Computed values

Mo₂O₅Cl₂ [Cmc2₁] was studied in r2SCAN with independent particles and HSE06's gap, at 589 nm, where its Δn at 589 nm (for hν < direct Eg) equals 0.420 and its sub-direct-gap refractive index n(589 nm) equals 2.33.

Within Boltzmann equation in the hybrid HSE06, YPaO₄ [P4/mmm] (temperature: 300) is found to have a HSE06-BTE ⟨κl⟩ at 300 K of 10.93 W/m-K, a κL along the lowest-κ direction at 300 K (HSE06, BTE) of 9.31 W/m-K, a κph anisotropy ratio (max/min, 300 K, HSE06-BTE) of 1.26, a mean frequency-normalised phonon linewidth at 300 K from HSE06 Boltzmann transport of 2.74 % and an off-diagonal fraction κOD/κL at 300 K from phonon Boltzmann transport at the HSE06 level of 5.10 %.

Li2GaGeO3N [Pmn21] was studied in an optimally tuned hybrid with spin-orbit coupling, where its computed bandgap energy equals 4.37 eV.

Within r2SCAN, Cs₂SnBrCl₅ [I4mm] is found to have a total magnetic moment per atom of 0.00 μ_B/atom.